First-principles data

With PET-OMat-S (machine-learned potential), we obtain for ZrAgGe (space group I4/mmm, no. 139) (remark: without LO-TO splitting) a top zone-centre optical mode of 212 cm-1.
With mTASK, we obtain for Ba2ScBiPb2O9 (space group Cmmm, no. 65) an absorption edge at α = 10 μm⁻¹ of 2.993 eV, a 589 nm reflectivity of 18.39 %, a refractive index at 589 nm of 2.501, an extinction coefficient at 589 nm of 0.032, a refractive index at 193 nm of 1.799 and an extinction coefficient at 193 nm of 1.126.
Calculations on Be2Zn3S5 (space group R3m) (at 5 GPa) with HSE06 hybrid DFT yield a calculated electronic band gap of 3.7 eV.
Calculations on Mn2Ni3 (space group R-3m) (-2.4% biaxial strain in the (10-10) plane) with DFT (PBEsol) yield a V/N of 10 A^3/atom.
With r2SCAN meta-GGA, we obtain for SrPd5Ga2 (space group Immm, no. 71) (biaxial ε∥ = +2.4%, (100) plane) a lattice parameter along the a axis of 3.880 Å, a lattice parameter b of 7.247 Å, a c-axis length of 10.38 Å, a volumetric mass density of 8.642 g/cm³, a nearest-neighbor distance averaged over all atoms of 2.594 Å and a smallest first-neighbour distance of strontium of 3.314 Å.
Calculations on Zn2GaBiO6 (space group R3) with HSE06 hybrid DFT yield a V/N of 11 A^3/atom.
Calculations on CdGeTe2 (space group P4/mmm) with r2SCAN meta-GGA yield a ΔHf of -0.2 eV/atom.
With HSE06 hybrid DFT, we obtain for Pb5SnS5Se (space group Pm) (-2% uniaxial strain along [100]) a calculated electronic band gap of 0.5 eV.
Calculations on HfMoS2Te2 (space group P-6m2, no. 187) with HSE12 yield an electronic density of states near the Fermi level (within about 0.2 eV) of 0.383 states/eV per atom.
With HSEsol, we obtain for carbon dioxide (space group Pa-3, no. 205) (under 0.5 GPa pressure) a calculated smallest direct gap of 8.545 eV.
Calculations on C3H9ClPb (space group P21/m, no. 11) (under 4 GPa pressure) with GLLB-SC yield a CBM effective mass of 0.77 m₀.
With MACE-MPA-0 (machine-learned potential), we obtain for Sr2PtO4 (space group Cmmm, no. 65) a polycrystalline shear modulus in the Voigt-Reuss-Hill approximation of 37.06 GPa, a Young's modulus (Voigt–Reuss–Hill average) of 96.84 GPa, a ν_VRH of 0.307, a vL (polycrystal) of 4.685 km s⁻¹, a transverse acoustic velocity vT in polycrystalline form of 2.474 km s⁻¹ and a Debye temperature from elastic constants of 320.1 K.
Calculations on LaCuCoP2 (space group I-4m2, no. 119) with DFT (PBEsol) yield a V/N of 15 A^3/atom.
Calculations on C4H11NO2Se (space group Pmn21) with DSH yield a calculated electronic band gap of 8.3 eV.
With DFT (PBEsol), we obtain for Hf2CrPt (space group P4/mmm, no. 123) a C12 of 132.1 GPa, a C13 of 129.5 GPa, a C33 of 286.1 GPa, a C44 of 61.99 GPa, a largest atomic spin magnetic moment of 0.562 Bohr magnetons and a ν_VRH of 0.332.
Calculations on C2CuN2Se2 (space group P21/c, no. 14) (constrained to the C2HgN2Se2 lattice) with HSE06+D3(BJ) yield a calculated electronic band gap of 0.0 eV.
With r2SCAN meta-GGA, we obtain for Co4Hf2Si3Ge (space group Amm2, no. 38) a ΔHf of -0.6 eV/atom.
With r2SCAN+D3(BJ), we obtain for In3GaS4 (space group Cm, no. 8) a CBM effective mass of 0.19 m₀.
With r2SCAN+D3(BJ), we obtain for C2H2N6O4 (space group P21/c, no. 14) (under 2 GPa pressure) a lowest zone-centre optic mode frequency (negative when imaginary) of 47.89 cm-1.
With vdW-DF2, we obtain for Nb2Pt (space group P4/nmm, no. 129) an electronic density of states near the Fermi level (within about 0.2 eV) of 0.849 states/eV per atom.
Calculations on Ca2Ti2As2OCl2 (space group I4/mmm, no. 139) (+1.5% (001) biaxial strain, out-of-plane dimension fixed) with HSE06 hybrid DFT yield a largest atomic spin magnetic moment of 0.890 Bohr magnetons.
With r2SCAN meta-GGA, we obtain for SrLu2HfO6 (space group R-3) (-1% biaxial strain in the (0001) plane) a CBM effective mass of 0.46 m₀.
With DFT-LDA, we obtain for Cs2K2HgSb2 (space group R-3m, no. 166) a calculated smallest direct gap of 0.999 eV.
Calculations on PdFe2Te4 (space group C2/m, no. 12) with PET-OMat-S (machine-learned potential) yield a lowest zone-centre optic mode frequency (negative when imaginary) of 65.59 cm-1.
Calculations on C6F8O4 (space group P-1, no. 2) (under 3 GPa pressure) with HSE06+D3(BJ) (remark: without LO-TO splitting) yield a top zone-centre optical mode of 1876 cm-1.
With DFT (PBEsol), we obtain for Rb2AuCuSe2 (space group C2/m, no. 12) a lattice parameter along the a axis of 15.07 Å, a lattice parameter b of 5.079 Å, a c-axis length of 5.225 Å, a volumetric mass density of 4.894 g/cm³, a nearest-neighbor distance averaged over all atoms of 2.682 Å and a β (conventional cell) of 90.82 deg.
Calculations on Ba3TiAl2O9 (space group P-3m1, no. 164) with GAM yield an electronic density of states near the Fermi level (within about 0.4 eV) of 0.759 states/eV per atom.
Calculations on Fe3Ir2Ni5 (space group P3m1) with DFT (PBEsol) yield a magnetic moment per atom of 0.9 μB/atom.
Calculations on KAlSiO4 (space group I-4, no. 82) (biaxial ε∥ = -1%, (001) plane) with DFT (PBEsol) yield a directionally averaged hole effective mass (harmonic mean) of 2.579 m₀, a 50th-percentile optical transition energy of 12.39 eV, a strain-induced change in total energy of 1.089 meV atom⁻¹ and an average of the two in-plane principal stresses (tension taken as positive) of -0.969 GPa.
With r2SCAN meta-GGA, we obtain for Ni9GaGe2 (space group I4/mmm) (I4/mmm order with 67% unlike pairs) an electronic density of states near the Fermi level (within about 0.4 eV) of 0.629 states/eV per atom, a spin polarisation of the electronic states near the Fermi level of -31.10 %, a largest atomic spin magnetic moment of 0.212 Bohr magnetons and an E − E(P4/mmm ordering) of 0.509 meV atom⁻¹.
Calculations on Ag2CuSn (space group P4/mmm, no. 123) with r2SCAN+rVV10 yield an electronic density of states near the Fermi level (within about 0.2 eV) of 0.281 states/eV per atom and an average vF of 11.70 10⁵ m/s.
With r2SCAN meta-GGA, we obtain for Pb5HgS3Te3 (space group P3m1, no. 156) a V/N of 30 A^3/atom.